DFT results

When the point defect Cd_Al in B2 NiAl is calculated with RPBE (remark: not checked against measurements), the isotropic principal value of the elastic dipole (positive if it expands the crystal) is 6.6 eV.

When the asymmetrical 80° grain boundary (-8 5 3 1)/(1 3 -4 -11) of hcp Ru is calculated with DFT (PBEsol) (remark: not checked against measurements), the grain boundary energy is 1.86 J/m².

We ran r2SCAN-D4//ωB97X-D3(BJ) on the gas-phase reaction CoCp(CO) + Si(NH2)(OSiH3)3 → CoH(NHSi(OSiH3)3)Cp(CO) (second reactant: a molecular model of an amino group on oxide; surface modeled: silicon oxynitride) (remark: not checked against measurements) and found that its activation enthalpy at 298 K (from separated reactants, triplet path) is 89.9 kJ/mol.

We ran r2SCAN-D4//ωB97X-D3(BJ) on the gas-phase dissociative electron attachment e⁻ + SiMe2(iBu) → SiMe(iBu)⁻ + CH3 (remark: not checked against measurements) and found that its thermochemical threshold energy at 0 K is 2.03 eV.

We ran B3LYP-D4/C-PCM on the third transition state in the aqueous oxidation of the In-P bond of In(OH)2(H2O)-PH2 (a cluster model of InP) by HO2⁻ (3 further explicit waters, etchant at 1 mol/L, multistep oxidation; at this point: 2 H transfers) and found that its In-P distance (bond to the leaving group) is 2.717 Å and its magnitude of the imaginary frequency is 716 cm-1.

When the gas-phase reaction Si(CH3)3(OCH(CH2N(CH3)2)(CH3)) → CH3N(CH3)CH2C(CH3)O + SiH(CH3)3 is calculated with PBE0-D3(BJ), the magnitude of the transition state's imaginary frequency is 452 cm-1, the C-H distance in the transition state (breaking bond) is 1.423 Å, the Si-O distance in the transition state (breaking bond) is 2.396 Å and the Si-H distance in the transition state (forming bond) is 1.633 Å.

We ran scalar-relativistic r2SCAN on a pair of neutral Zn and Sb atoms in vacuum (lowest state found, positive when the dipole vector (− to +) points toward Sb) and found that its dipole moment (1.3 Å apart) is -0.39 D, its dipole moment (1.4 Å apart) is -0.76 D, its dipole moment (1.5 Å apart) is -1.09 D, its dipole moment (1.6 Å apart) is -1.38 D, its dipole moment (1.8 Å apart) is -1.88 D and its dipole moment (2 Å apart) is -2.26 D.

We ran transition-state theory on r2SCAN+rVV10 on a single Si adatom on bare C54-TiSi2(001) (remark: this method missed its lab check on barriers; the thin slab distorts; the surface is metastable, as it has a lower form) and found that its rate per path of hopping in the second easiest direction (25 °C) is 2.2e-09 s⁻¹, its rate per path of hopping in the second easiest direction (100 °C) is 4.4e-05 s⁻¹, its rate per path of hopping in the second easiest direction (250 °C) is 3.6 s⁻¹ and its rate per path of hopping in the second easiest direction (400 °C) is 1900 s⁻¹.

When the antiphase boundary on (110) in BeTe [F-43m] (repeated every 30 Å) is calculated with TASK on r2SCAN geometries (remark: not checked against measurements), the calculated band gap narrowing is 3.005 eV, the valence band edge relative to the perfect crystal's is 1.400 eV and the conduction band edge relative to the perfect crystal's is -1.605 eV.

When a pair of neutral Be and C atoms in vacuum (b = 0 trajectory on the lowest electronic state found, as a function of relative translational energy) is calculated with scalar-relativistic PBE0 (remark: not checked against measurements), the distance of closest approach (at 1000 eV) is 0.1583 Å and the distance of closest approach (at 3000 eV) is 0.0754 Å.

We ran r2SCAN+rVV10 on polar orthorhombic (Pca21) Hf0.5Zr0.5O2 with Ge on 6.25% of the cation sites (clamped to the polar phase's (001) plane at +2% biaxial strain, in its own lowest orientation, one quasi-random Hf15Zr15Ge2O64 cell) (remark: not checked against measurements) and found that its calculated band gap (counting any defect levels) is 4.47 eV.

When polar orthorhombic Hf0.5Zr0.5O2 (space group 29) with cation-site Ca at 3.12% and compensating O vacancies on 1.56% of the O sublattice (Zr16Hf15CaO63 SQS (one configuration), (001) film strained biaxially by +1%, collective polarization reversal, anions crossing the cation planes, Pbcm-mediated) is calculated with DFT (r2SCAN) (remark: the same calculation in r2SCAN+rVV10 missed its lab check; real films switch at far lower fields), the intrinsic coercive field from the path's steepest slope (forward) is 17.5 MV/cm and the intrinsic coercive field from the path's steepest slope (backward) is 17.4 MV/cm.

When the aqueous WO2(OH)-OWO2OH + HF2⁻ reaction (W–O cleavage, WO3 cluster model) (pathway with the entering group first bound to the metal, at 1 M etchant with 3 more explicit waters) is calculated with r2SCAN-D4/SMD//B3LYP-D4 (remark: this method missed its lab check; includes the metal's uptake of water; the metal may hold too few waters; forms with a further bridge, which can be much lower, were left out), the Gibbs energy of the reactant complex relative to the separated reactants (25 °C) is -54.3 kJ/mol, the Gibbs energy of the first intermediate relative to the separated reactants (with the bond whole and a new group other than water on the metal, 25 °C) is -59.5 kJ/mol, the Gibbs energy of the second transition state relative to the separated reactants (W-F forms and H transfer, 25 °C) is -47.0 kJ/mol, the Gibbs energy of the second intermediate relative to the separated reactants (with the bond whole and a new group other than water on the metal, 25 °C) is -92.7 kJ/mol and the Gibbs energy of the product complex relative to the separated reactants (25 °C) is -59.3 kJ/mol.

We ran HSE06 (relaxed in HSE06) on H_i defect in amorphous In-Ga oxide, cation ratio In:Ga = 1:5 (mean over samples) (remark: a learned potential made the glass; not checked against measurements; the RPA puts such levels lower in energy) and found that its transition level below conduction band (+1/-1, between each charge's most stable site, counting only the hydride at -1) is -0.49 eV and its transition level below conduction band (+1/-1, between each charge's most stable site) is -0.31 eV.

When a Si atom (in Cl5Si2; bonded to 2 Cl and Si, and to O of the surface) of the adsorbed product of the step O-H* + Si2Cl6 → O-Si(SiCl3)Cl2* + HCl (SiCl3 = trichlorosilyl) on a-InGaZnO4 (6.9 OH/nm²) (0.86 nm⁻² coverage) is calculated with PBEsol ΔSCF on r2SCAN+rVV10 geometries (remark: not checked against measurements; one small patch, and a learned potential made the glass; the surface is metastable, as it has a lower form; the product may have lower forms), the core-level Si 2p3/2 binding-energy shift (relative to Si bonded to 3 Cl and Si in gaseous Si2Cl6) is -1.86 eV.

When B1-phase AlN with Zn occupying 4.17% and V occupying 2.08% of cation sites (unstressed, disorder represented by a single Al45Zn2VN48 quasirandom cell) is calculated with r2SCAN+rVV10, the volume per cation site is 16.61 Å³.

When Ba-doped Sr3Ti2O7 (Ruddlesden-Popper phase, 1 Sr replaced per 2 formula units) (stress-free, space group Cmmm, the ideal Ruddlesden-Popper cell's axes a ≤ b, single domain at 0 K and fixed strain) is calculated with r2SCAN+rVV10 with PBEsol's Born charges and ε∞ (remark: this method missed its lab check), the permittivity between fields of ±1 MV/cm (along b) is 128, the polarization induced by 1 MV/cm (along b) is 11.26 μC/cm² and the energy density stored at 1 MV/cm (along b) is 4.75 J/cm³.

We ran ωB97M-V//r2SCAN+rVV10 on acetic acid adsorbed on hydroxylated monoclinic HfO2(-111), with 2.3 terminal OH and 2.3 bridging OH per nm² (coverage 0.76 per nm², reacted: split into C2H3O2 (on Hf) and H (on O), 1 O-H bond opened) (remark: not checked against measurements; other products may be lower) and found that its reactive adsorption energy from the gas (negative if exothermic) is -2.57 eV.

We ran B3LYP-D4/C-PCM with no outer waters on the aqueous species NbO(C2H3O2)(OH)3(H2O)⁻ (distorted octahedral, singlet, ligand bound by 1 carboxyl O; ligand, in any protonation state: acetate) and found that its highest harmonic wavenumber is 3814 cm-1.

When perovskite-type SrSnO3 ((111) film at 0% biaxial strain, space group Pnma, pseudocubic axes a ≤ b ≤ c, single domain at 0 K and fixed strain) is calculated with DFT (LDA) (remark: not checked against measurements), the mean static permittivity is 16.1, the static permittivity normal to the film is 16.7, the static permittivity along a is 16.9, the static permittivity along b is 15.7 and the static permittivity along c is 15.7.

When the HF-assisted H2O2 oxidation of the Si-Si bond of the Si model cluster SiH2(SiH3)-SiH3 in aqueous solution (microsolvated by 3 additional waters, 1 M etchant with its components preassociated, oxidation in a single step) is calculated with PBE0-D3(BJ)/SMD//B3LYP-D4 (remark: this method missed its lab check), the Gibbs energy barrier at 25 °C (largest rise from the reactants or any minimum reached first) is 114.5 kJ/mol and the log10 of the Eyring rate per bond in s⁻¹ (25 °C, 1 mol/L of preassociated etchant) is -7.3.

When the reaction 2 Ru(acac)3(g) + 12 SiH2Cl2(g) → Ru2Si3(s) + 9 SiCl2(g) + 9 C2H2(g) + 12 CO(g) + 21 H2(g) + 6 HCl(g) (acac: acetylacetonate) is calculated with RPBE//rev-vdW-DF2 (remark: this method missed its lab check, putting depositions too far uphill), the electronic reaction energy is 46.87 eV, the reaction free energy with each gas at 1 bar (200 °C) is 12.33 eV, the reaction free energy with each gas at 1 bar (300 °C) is 6.20 eV and the reaction free energy with each gas at 1 bar (400 °C) is 0.05 eV.

We ran PBE0-D3(BJ)//ωB97X-D3(BJ) on the gas-phase dissociative ionization e⁻ + Mg(tBu)Cl → MgCl⁺ + tBu + 2 e⁻ (remark: not checked against measurements) and found that its thermochemical threshold energy at 0 K is 9.66 eV.

We ran r2SCAN+rVV10 on the reaction PH3(g) + H* → PH2* + H2(g) (exchange with a surface group; the two bonds swap partners) at a surface Ge atom next to Si on hydrogen-covered silicon (001) 2×1 surface (cell cross-section 2.36 nm² parallel to the surface) (remark: not checked against measurements) and found that its activation barrier (from the adsorbed state) is 2.13 eV, its transition-state energy (relative to the separated reactants) is 1.93 eV, its reverse barrier (from the adsorbed products) is 2.26 eV and its overall barrier (largest rise from any state to a later one, desorption included) is 2.13 eV.

We ran r2SCAN with spin–orbit coupling + a Boltzmann size-effect model on Li2AuGa [F-43m] (averaged over orientations, single crystal with fully diffuse surfaces) (remark: not checked against measurements; its bulk resistivity comes from a calculation that missed its lab check) and found that its thin-film resistivity at 295 K (5 nm thick) is 17.5 μΩ cm, its thin-film resistivity at 295 K (10 nm thick) is 13.3 μΩ cm, its thin-film resistivity at 295 K (20 nm thick) is 11.1 μΩ cm and its thin-film resistivity at 295 K (50 nm thick) is 9.75 μΩ cm.

We ran HSE06-D3//r2SCAN+rVV10 on acetylacetone (enol) adsorbed on hydroxylated wurtzite ZnO(10-10), with 3.0 terminal OH, 3.0 bridging OH and 3.0 H2O per nm² (not dissociated, surface concentration 0.75E14 cm-2) (remark: not checked against measurements; at best metastable, as a reacted form is lower in r2SCAN+rVV10) and found that its adsorption energy (negative if bound) is -0.65 eV.

When monoclinic ZrO2, space group P21/c, with Al on 12.5% and Ta on 12.5% of cation sites (unstressed, disorder represented by a single Zr24Al4Ta4O64 quasirandom cell) is calculated with r2SCAN+rVV10, the mean Bader charge of Al is 2.60 e, the mean Bader charge of Zr is 2.68 e, the mean Bader charge of Ta is 3.03 e and the mean Bader charge of O is -1.36 e.

We ran PBEsol on r2SCAN+rVV10 geometries on anatase TiO2 co-doped with 1 Ga and 1 Ta on Ti sites per 16 formula units (lowest-energy configuration found, zero stress, space group Pmm2, ideal anatase axes a ≤ b) (remark: this method missed its lab check) and found that its optical permittivity along a is 6.56, its optical permittivity along b is 6.54 and its optical permittivity along c is 6.00.

We ran rev-vdW-DF2//r2SCAN+rVV10 on the etch step (*Ge)(*GeH)2GeF + HF(g) + NH3(g) → (*Ge)(*GeH)GeF2 + *GeH2 + NH3(g) (HF breaking the Ge-Ge chain bond, with NH3 as the proton's relay) on slab of Ge(110) whose top-layer atoms are each capped with one H (computational cell spanning 1.36 nm² in the surface plane) (remark: r2SCAN+rVV10 missed its lab check on barriers) and found that its activation barrier (from the adsorbed state) is 2.07 eV, its transition-state energy (relative to the separated reactants) is 1.11 eV and its reverse barrier (from the adsorbed products) is 0.81 eV.

When missing O atom near the interface of amorphous HfO2 with amorphous In3GaZn2O8 (z = 6.6 Å into a-In3GaZn2O8 (z = 0 at interface 2), bonding neighbors: 1 Ga, 1 In, 1 Zn) is calculated with hybrid DFT (HSE06) (remark: one site in one model; the defect moves or rebonds away from this site), the net spin moment (charge state +1) is 1 μB, the shortest distance across the vacancy, Ga-Zn (charge state +1) is 2.91 Å and the largest Hirshfeld spin of one atom, on Ga (charge state +1) is 0.31 μB.

We ran DFT (r2SCAN) on the point defect O_i in α-Al2O3 [No. 167] (net spin moment: 0 μB for charge 0, 1 μB for charge -1) (remark: one charge is never the lowest (negative U); from an extrapolated curve; such values missed their lab check) and found that its relaxation energy (charge -1, from the geometry of charge 0) is 4.23 eV and its Huang Rhys factor (charge -1, from the geometry of charge 0) is 64.

We ran PBEsol ΔSCF on r2SCAN+rVV10 geometries on a C atom (bonded to 3 H and C) of intact adsorbed HexSH on adsorbate-free Mo(110) (0.89 nm⁻² coverage) (remark: its lab check passed, but had no case like this; at best metastable, as a reacted form is lower; the hole is probably overscreened in this small cell) and found that its core-level C 1s binding energy (from the Fermi level, calibrated to one measured line) is 284.91 eV.